Calculated properties

Compound, System, Method, Remark, log10(k_f/s⁻¹) at 200 °C, log10(k_f/s⁻¹) at 300 °C, log10(k_f/s⁻¹) at 400 °C, "log10 of the reverse rate coefficient in s⁻¹ per surface site at 300 °C, for unit coverages of the reacting species"
the reaction Mo(PF2)(PF3)3* → Mo(PF2)(PF3)2* + PF3* on Mo(110), -, harmonic transition-state theory on r2SCAN+rVV10//rev-vdW-DF2, "the same calculation in rev-vdW-DF2 missed its lab check on barriers; no saddle, as the path falls straight to the products", 10.8, 11.3, 11.6, 8.1
"loss of one O atom from adsorbed HCOOH to the Ir(211) surface, leaving CHOH* and O*, at a CH2CHCH2 precoverage of 1.8 per nm²", supercell area of 1.09 nm², harmonic transition-state theory on r2SCAN+rVV10//rev-vdW-DF2, the same calculation in rev-vdW-DF2 missed its lab check on clean surfaces' barriers, 4.3, 5.7, 6.7, 1.0